Computed values

* hexagonal Ta3B2P in P63/mmc: DFT-r2SCAN C11 403 GPa, C12 118 GPa, C13 175 GPa, C33 430 GPa, C44 220 GPa